With PBEsol, we obtain for GaAlP2 (R3m) (on the lattice of GaAlAs2) a mean distance to the nearest neighbour of 2.456 Å and a mean distance from the P site to its 4 nearest neighbours of 2.457 Å.
With PBEsol, we obtain for ScCu3Ga2O6 (C2/m) (on the lattice of ScCu3In2O6) a mean distance to the nearest neighbour of 1.936 Å and a mean distance from the Ga site to its 6 nearest neighbours of 2.105 Å.
With PBEsol, we obtain for TiCo₆Ge₆ (#191) (biaxially strained by +2% in the (11-20) plane, cell otherwise fixed) a mean distance to the nearest neighbour of 2.456 Å, a shortest distance from Ge to its first shell of neighbours of 2.416 Å and a longest distance from Ge to its first shell of neighbours of 2.607 Å.
With PBE, we obtain for a freestanding sheet of antimony sulfide (Sb₂S₃) a mean distance to the nearest neighbour of 2.518 Å, a height between the outermost atoms of 6.655 Å, a lattice constant a of 3.858 Å, a lattice constant b of 9.328 Å and a mean distance from the S site to its first shell of neighbours of 2.822 Å.
With LDA, we obtain for LiSi₂N₃ (#36) (+1.12% shear deformation between [100] and [001]) a mean distance to the nearest neighbour of 1.761 Å, a shortest distance from Li to its first shell of neighbours of 2.028 Å and a longest distance from Li to its first shell of neighbours of 2.169 Å.
Calculations on a freestanding sheet of BiSb₃Se₄Te₂ (under an in-plane biaxial strain of +0.8%) with PBE yield a mean distance to the nearest neighbour of 2.857 Å, a height between the outermost atoms of 7.198 Å, a shortest distance from Sb to its first shell of neighbours of 2.712 Å and a longest distance from Sb to its first shell of neighbours of 3.147 Å.
With PBE, we obtain for TiGeSi (C2/c) (+2% uniaxial strain along [001], other dimensions held) a mean distance to the nearest neighbour of 2.625 Å, a shortest distance from Ti to its first shell of neighbours of 2.628 Å and a longest distance from Ti to its first shell of neighbours of 2.866 Å.
Calculations on MgAg₂SiSe₄ (#82) (with the lattice vectors of MgAg₂SiS₄) with PBEsol yield a mean distance to the nearest neighbour of 2.306 Å and a mean distance from the Se site to its first shell of neighbours of 2.215 Å.
With PBE, we obtain for HfZr₃O₈ (#21) (biaxially strained by +2.25% in the (001) plane, cell otherwise fixed) a mean distance to the nearest neighbour of 2.110 Å, a shortest distance from Hf to its first shell of neighbours of 2.105 Å and a longest distance from Hf to its first shell of neighbours of 2.177 Å.
With LDA, we obtain for Sc4InN5 (R-3m) (+2% biaxial strain in the (0001) plane, other dimensions held) a mean distance to the nearest neighbour of 2.256 Å, a shortest distance from N to its first shell of neighbours of 2.234 Å and a longest distance from N to its first shell of neighbours of 2.312 Å.
Calculations on zinc zirconate (ZnZrO₃) (#161) (with the lattice vectors of ZnTiO₃) with PBE yield a mean distance to the nearest neighbour of 1.963 Å and a mean distance from the Zr site to its 3 nearest neighbours of 1.996 Å.
With PBEsol, we obtain for a freestanding sheet of In₃Al₂GaSe₄Te₂ (+3% uniaxial strain along the shortest lattice vector, other dimensions fixed) a mean distance to the nearest neighbour of 2.535 Å, a height between the outermost atoms of 5.502 Å, a shortest distance from Ga to its first shell of neighbours of 2.439 Å and a longest distance from Ga to its first shell of neighbours of 2.609 Å.
Calculations on SrMgHfPbO₆ (#25) (with the lattice vectors of SrMgHfTiO₆) with PBEsol yield a mean distance to the nearest neighbour of 2.040 Å and a mean distance from the Pb site to its 5 nearest neighbours of 2.042 Å.
With PBE, we obtain for Mg₃Zn₅O₈ (#6) (biaxially strained by +2% in the (001) plane, cell otherwise fixed) a mean distance to the nearest neighbour of 1.999 Å, a shortest distance from Mg to its first shell of neighbours of 1.994 Å and a longest distance from Mg to its first shell of neighbours of 2.039 Å.
Calculations on β-germanium(IV) nitride (#176) (biaxially strained by +1.5% in the (0001) plane, cell otherwise fixed) with PBEsol yield a mean distance to the nearest neighbour of 1.853 Å, a shortest distance from N to its first shell of neighbours of 1.852 Å and a longest distance from N to its first shell of neighbours of 1.870 Å.
With PBE, we obtain for MgCd₂Zn₃O₆ (#21) (biaxially strained by +1% in the (010) plane, cell otherwise fixed) a mean distance to the nearest neighbour of 2.055 Å, a shortest distance from Zn to its first shell of neighbours of 2.028 Å and a longest distance from Zn to its first shell of neighbours of 2.045 Å.